Within a collision-limit estimate on PBE0-D3(BJ), the gas-phase reaction CuCp2 → CuCp + Cp (remark: not checked against measurements) is found to have an upper limit of log10 k∞ (k∞ in s⁻¹) at 200 °C of -4.5, an upper limit of log10 k∞ (k∞ in s⁻¹) at 300 °C of -0.5 and an upper limit of log10 k∞ (k∞ in s⁻¹) at 400 °C of 2.3.
the gas-phase reaction [Bi(OiPr)3]2 → 2 Bi(OiPr)3 was studied in a collision-limit estimate on r2SCAN-D4//PBE0-D3(BJ) (remark: not checked against measurements), where its upper limit of log10 k∞ (k∞ in s⁻¹) at 200 °C equals 11.3 and its upper limit of log10 k∞ (k∞ in s⁻¹) at 300 °C equals 12.8.
Within a collision-limit estimate on ωB97M(2)//PBE0-D3(BJ), the gas-phase reaction TePh2 → TePh + Ph (remark: not checked against measurements) is found to have an upper limit of log10 k∞ (k∞ in s⁻¹) at 200 °C of -11.3, an upper limit of log10 k∞ (k∞ in s⁻¹) at 300 °C of -6.0 and an upper limit of log10 k∞ (k∞ in s⁻¹) at 400 °C of -2.2.
Within a collision-limit estimate on ωB97M-V//PBE0-D3(BJ), the gas-phase reaction SiF3(NMe2) → SiF3 + NMe2 (remark: not checked against measurements) is found to have an upper limit of log10 k∞ (k∞ in s⁻¹) at 200 °C of -29.9, an upper limit of log10 k∞ (k∞ in s⁻¹) at 300 °C of -21.3 and an upper limit of log10 k∞ (k∞ in s⁻¹) at 400 °C of -15.3.
the gas-phase reaction BMe2F → BMe2 + F was studied in a collision-limit estimate on r2SCAN-D4//PBE0-D3(BJ) (remark: not checked against measurements), where its upper limit of log10 k∞ (k∞ in s⁻¹) at 200 °C equals -58.5, its upper limit of log10 k∞ (k∞ in s⁻¹) at 300 °C equals -45.2 and its upper limit of log10 k∞ (k∞ in s⁻¹) at 400 °C equals -35.8.
the gas-phase reaction PbEt3 → PbEt2 + Et was studied in a collision-limit estimate on ωB97M-V//PBE0-D3(BJ) (remark: not checked against measurements), where its upper limit of log10 k∞ (k∞ in s⁻¹) at 200 °C equals 9.3, its upper limit of log10 k∞ (k∞ in s⁻¹) at 300 °C equals 11.0 and its upper limit of log10 k∞ (k∞ in s⁻¹) at 400 °C equals 12.3.
the gas-phase reaction YCp2(iBu) → YCp2 + iBu was studied in a collision-limit estimate on ωB97M(2)//PBE0-D3(BJ) (remark: not checked against measurements), where its upper limit of log10 k∞ (k∞ in s⁻¹) at 200 °C equals -10.4, its upper limit of log10 k∞ (k∞ in s⁻¹) at 300 °C equals -4.9 and its upper limit of log10 k∞ (k∞ in s⁻¹) at 400 °C equals -1.0.
the gas-phase reaction BMe2(NSi2H6) → BMe2 + NSi2H6 (NSi2H6: disilylamido) was studied in a collision-limit estimate on ωB97M(2)//PBE0-D3(BJ) (remark: not checked against measurements), where its upper limit of log10 k∞ (k∞ in s⁻¹) at 200 °C equals -42.5, its upper limit of log10 k∞ (k∞ in s⁻¹) at 300 °C equals -31.5 and its upper limit of log10 k∞ (k∞ in s⁻¹) at 400 °C equals -23.8.
Within a collision-limit estimate on r2SCAN-D4//PBE0-D3(BJ), the gas-phase reaction Ti(vinyl)4 → Ti(vinyl)3 + vinyl (remark: not checked against measurements) is found to have an upper limit of log10 k∞ (k∞ in s⁻¹) at 200 °C of -9.0, an upper limit of log10 k∞ (k∞ in s⁻¹) at 300 °C of -4.2 and an upper limit of log10 k∞ (k∞ in s⁻¹) at 400 °C of -0.8.
Within a collision-limit estimate on r2SCAN-D4//PBE0-D3(BJ), the gas-phase reaction TiF2Cl2 → TiFCl2 + F (remark: not checked against measurements) is found to have an upper limit of log10 k∞ (k∞ in s⁻¹) at 200 °C of -44.9, an upper limit of log10 k∞ (k∞ in s⁻¹) at 300 °C of -34.0 and an upper limit of log10 k∞ (k∞ in s⁻¹) at 400 °C of -26.4.
Within a collision-limit estimate on PBE0-D3(BJ), the gas-phase reaction Si(CF3)Cl3 → Si(CF3)Cl2 + Cl (remark: not checked against measurements) is found to have an upper limit of log10 k∞ (k∞ in s⁻¹) at 200 °C of -31.8, an upper limit of log10 k∞ (k∞ in s⁻¹) at 300 °C of -23.2 and an upper limit of log10 k∞ (k∞ in s⁻¹) at 400 °C of -17.1.
Within a collision-limit estimate on ωB97M-V//PBE0-D3(BJ), the gas-phase reaction CoCp(CO)(OH2) → CoCp(OH2) + CO (remark: not checked against measurements; a ground state's spin is unsure) is found to have an upper limit of log10 k∞ (k∞ in s⁻¹) at 200 °C of 4.2, an upper limit of log10 k∞ (k∞ in s⁻¹) at 300 °C of 6.5 and an upper limit of log10 k∞ (k∞ in s⁻¹) at 400 °C of 8.1.